DFT results

Ti2Ni2In in P4_2/mnm, crystal structure from r2SCAN; DFT (PBEsol); Sharvin conductance per unit area through the (001) plane: 0.656 ×10¹⁵ S/m²; Sharvin conductance per unit area through the (100) plane: 0.350 ×10¹⁵ S/m²; Sharvin conductance per unit area through the (110) plane: 0.322 ×10¹⁵ S/m²; Sharvin conductance per unit area through the (101) plane: 0.555 ×10¹⁵ S/m²; Sharvin conductance per unit area through the (111) plane: 0.499 ×10¹⁵ S/m²
monoclinic HfO2, nitrogen–hydrogen complex (N_i–H_i), total spin moment of 1 μB in the -1 charge state and 0 μB in the -2 charge state, with a metastable structure in the -2 charge state; DD-r²SCAN (remark: one charge is never the lowest (negative U); the same atoms are lower as another defect; such values missed their lab check); vertical emission energy for recombination of a conduction band electron with the defect in charge state -1: 1.47 eV; E_abs for electron photoemission to the conduction band from q = -2 (vertical): 4.86 eV
the aqueous cleavage of the Si-Si bond of Si(OH)3-SiH3 (a cluster model of silicon) by HF2⁻, 3 further explicit waters, etchant at 1 mol/L, associative path; ωB97M-V/C-PCM//B3LYP-D4 (remark: this method missed its lab check); Gibbs free energy of the reactant complex relative to the separated reactants at 25 °C: 6.7 kJ mol⁻¹; ΔG of TS1 for Si-F bond formation at 25 °C with respect to the separate reactants: 48.9 kJ mol⁻¹; free energy of the adduct intermediate relative to the isolated reactants at 25 °C: 22.0 kJ mol⁻¹; Gibbs free energy of TS2 (Si–Si cleavage and H transfer) relative to the separated reactants at 25 °C: 38.7 kJ mol⁻¹; ΔG_PC relative to isolated reactants (T = 25 °C): -121.1 kJ mol⁻¹
carbon-doped oxide (SiCOH) with one CH3 for every three Si (amorphous Si30C10O55H30 model), reaction Si-O + H2 → Si-H + H-O of one molecule with one Si-O bond, for one representative 1.61 Å Si–O bond, attacked Si coordinated by 4 O, leaving O by 2 Si, Si–O–Si angle 132°; r²SCAN on r²SCAN+rVV10 geometries (remark: not checked against measurements; the glass is a bond-switching model); reactant complex energy with respect to the isolated molecule and the empty glass: -0.02 eV
In- and Nb-codoped o-HfO2 (Pca2₁), In at 3.12% and Nb at 3.12% of the cation sublattice, stress-free, Hf30InNbO64 SQS supercell, one configuration; r²SCAN+rVV10; Born effective charge Z* of In (average): 3.69 e; Born effective charge Z* of Hf (average): 5.21 e; Born effective charge Z* of Nb (average): 6.16 e; Born effective charge Z* of O (average): -2.60 e
BPSG dielectric containing three boron and two phosphorus atoms per 14 silicon atoms (represented by Si28B6P4O75), reaction B-O + HCl → B-Cl + H-O of one molecule with one B-O bond, one scissile bond (1.37 Å, chosen for a low TS), attacked B center bound to 3 O, leaving-group O to 1 B and 1 Si at 127° to the scissile bond; rev-vdW-DF2 on r²SCAN+rVV10 geometries (remark: not checked against measurements; the glass is a bond-switching model); reactant complex energy with respect to the isolated molecule and the empty glass: -0.17 eV
amorphous In-Zn mixed oxide with a molar In-to-Zn ratio of 1:3, O atom (neighbours Zn at 1.94 Å (which has 4 O), Zn at 1.98 Å (4 O), Zn at 2.08 Å (4 O), In at 2.13 Å (3 O); 4.25 Å from the defect) at an O vacancy holding one H (charge 0; as H on metal; the missing O was bonded to 2 In and 2 Zn; nearest metals Zn at 2.0 Å, In at 2.1 Å, In at 2.4 Å, Zn at 3.0 Å and Zn at 3.1 Å); LAK on r²SCAN geometries (remark: a learned potential made the glass; this form is never the stable one in HSE06); s-orbital spin population in the atom's PAW sphere: 0.005 electrons; p component of the local spin magnetization in the PAW sphere: 0.065 electrons
CuAl in C2/m, W on Cu's site, the 2a Cu site, cell with β = 125°; LAK + defect scattering theory (remark: not checked against measurements); average residual resistivity per at.% over crystal directions, dilute limit: 32.3 μΩ cm per at.%
gas-phase ligand exchange via proton transfer AlF3 + CH3CH(CH3)OH → Al(CH3CH(CH3)O)F2 + HF; collision-limit rate theory on PBE0-D3(BJ)//ωB97X-D3(BJ) (remark: the same calculation in ωB97M-V missed its lab check on rates; no saddle was found, and the real rate may be far lower; the pair may be trapped as a complex); upper limit to log₁₀ k at 100 °C (high-pressure limit, k in cm³ molecule⁻¹ s⁻¹): -15.5; upper limit to log₁₀ k at 200 °C (high-pressure limit, k in cm³ molecule⁻¹ s⁻¹): -14.5; upper limit to log₁₀ k at 300 °C (high-pressure limit, k in cm³ molecule⁻¹ s⁻¹): -13.8; upper limit to log₁₀ k at 400 °C (high-pressure limit, k in cm³ molecule⁻¹ s⁻¹): -13.3
ZnInGaO4 in R3m, arsenic atom occupying a gallium lattice site, ordered structure, neutral charge state, defect concentration 1×10²⁰ cm⁻³; r²SCAN + T-matrix and Boltzmann transport (remark: this method missed its lab check; the real, disordered material conducts heat much less well; rough, as an atom is too loosely held to be harmonic); κ_L (⊥ c, 300 K): 17.9 W m-1 K-1; lattice thermal conductivity along the c axis at room temperature: 14.6 W m-1 K-1
Ir-doped Mo(110) (one substitutional dopant, site 4.4 Å below the surface); RPBE on rescaled rev-vdW-DF2 geometries (remark: the same calculation in rev-vdW-DF2 missed its lab check on pure metals); E_sub (Ir replacing Mo, solid Ir and Mo as references): 0.32 eV
pristine iridium (111) substrate, C atom (bonded to 3 H and N; one of 3 alike) of intact adsorbed NMe3, areal coverage of 0.98 per square nanometer; PBEsol ΔSCF on r²SCAN+rVV10 geometries (remark: its lab check passed, but had no case like this); C 1s core-level binding energy relative to E_F (calibrated against one experimental peak): 285.17 eV
a single Os adatom on monolayer MoS2; transition-state theory on rev-vdW-DF2 with r²SCAN+rVV10's prefactor (remark: the same calculation in r2SCAN+rVV10 missed its lab check on barriers); hop frequency per pathway in the easiest direction at 25 °C: 1.7e-11 s⁻¹; hop frequency per pathway in the easiest direction at 100 °C: 1.1e-06 s⁻¹; hop frequency per pathway in the easiest direction at 250 °C: 0.38 s⁻¹; hop frequency per pathway in the easiest direction at 400 °C: 440 s⁻¹
(C, O)-codoped wurtzite AlN (2.08% and 2.08% of anion sites, respectively), monodomain state, Al48CN46O cell at its equilibrium lattice parameters; r2SCAN meta-GGA (remark: not checked against measurements); piezoelectric modulus e33: 1.32 C/m²; piezoelectric modulus e31: -0.59 C/m²; piezoelectric modulus e15: -0.28 C/m²; piezoelectric modulus e31,f of a laterally clamped film: -0.97 C/m²
Ru(0001), with a full layer of H in fcc hollows, Si atom (in C7H20NSi, which has no bond to the surface; bonded to 3 C and N) of reacted SiMe3(NEt2) (turned into C7H20NSi (with H from the slab, with no bond to the surface)), coverage 0.99 per nm²; RPBE ΔSCF on r²SCAN+rVV10 geometries (remark: not checked against measurements; other products may be lower; the hole is probably overscreened in this small cell; a charge-transfer final state, so the main line may lie higher); core-level Si 2p3/2 binding-energy shift (relative to Si bonded to N and 3 C in gaseous SiMe3(NEt2), after adding the adsorbate-free surface's work function): 1.72 eV
4H-SiC, hydrogen–chlorine complex (H_i–Cl_C), 4H polytype, charge 0, Cs symmetry, local vibrational mode: the 2nd highest of 3, a bend or wag of H across its bond to Si; RPBE at r²SCAN's lattice; harmonic frequency: 1395 cm⁻¹
Rh thermal ALD process [RhCl(CO)2]2/B2H6 on Rh(111), doses: 10 Pa for 2 s then 100 Pa for 10 s, with 5 s purges; a mean-field microkinetic model on optB88-vdW//rev-vdW-DF2 (worse than guessing on published processes) (remark: this model missed its lab check; the model has no sink for the precursor's carbon, so any that stays limits growth; saturation is unsure, as dense layers rebuild the surface); lower limit of the ALD temperature window (scanned from 50 to 400 °C): 125 °C
gas-phase dissociative ionization e⁻ + Mo(MeCp)(NO) → Mo(NO) + MeCp⁺ + 2 e⁻; B2GP-PLYP-D3(BJ)//ωB97X-D3(BJ) (remark: not checked against measurements; a ground state's spin is unsure; spin-contaminated); thermodynamic threshold energy at 0 K: 11.68 eV
decomposition of SiH2Br2* into SiHBr2* and H* over Si/Ti-terminated TiSi2(131) in the C54 phase (lattice constants ordered a < b < c); harmonic transition-state theory on optB88-vdW//rev-vdW-DF2 (remark: the same calculation in rev-vdW-DF2 missed its lab check on barriers; the barrier may be too low, as DFT didn't follow the whole path; it probably has a faster way to split); log10 of the backward rate constant in site⁻¹ s⁻¹ at 300 °C and unit coverages: 5.9; common logarithm of the reaction probability per molecule striking the surface from the gas at 300 °C: 0.0
amorphous In-Zn oxide (In:Zn = 1:2), In atom (bonded to 5 O; to 6 O without the defect; 2.35 Å from the defect) at an O vacancy (charge +2; the missing O was bonded to 3 In and 1 Zn; nearest metals In at 2.3 Å, Zn at 2.5 Å, In at 2.7 Å, In at 3.2 Å and In at 3.3 Å); r2SCAN meta-GGA (remark: such values missed their lab check, which had only other elements; a learned potential made the glass); ¹¹⁵In C_Q: -253 MHz; electric-field-gradient (EFG) asymmetry η: 0.53
the reaction Ti(C6H6)2* → Ti(C6H6)* + C6H6* on Al-terminated γ-TiAl(110); rev-vdW-DF2 (remark: this method missed its lab check; the saddle is mainly another motion than the bond's breaking); activation energy from the adsorbed reactant: 1.10 eV; E_TS relative to the gas-phase reactant: 0.38 eV
gas-phase dissociation Al(MeCp) → Al + MeCp; PBE0-D3(BJ)//ωB97X-D3(BJ) (remark: not checked against measurements); bond strength (BDE, 0 K): 3.87 eV
Lu- and Nb-codoped o-Hf0.5Zr0.5O2 (Pca2₁), Lu at 12.5% and Nb at 12.5% of the cation sublattice, stress-free, Hf12Zr12Lu4Nb4O64 SQS supercell, one configuration; r²SCAN+rVV10 (remark: not checked against measurements); cell length a: 5.255 angstrom; lattice parameter b: 5.041 angstrom; lattice parameter c: 5.070 angstrom
reaction CH3NC(CH3)N* + O* → CH3C(N)NCH2* + OH* on the Cu(111) surface; harmonic transition-state theory on rev-vdW-DF2 (remark: this method missed its lab check on barriers); lg(k_f/s⁻¹) at 200 °C, site-normalised, unit coverages: 5.5; lg(k_f/s⁻¹) at 300 °C, site-normalised, unit coverages: 6.6; lg(k_f/s⁻¹) at 400 °C, site-normalised, unit coverages: 7.4; log10 of the backward rate constant in site⁻¹ s⁻¹ at 300 °C and unit coverages: 8.0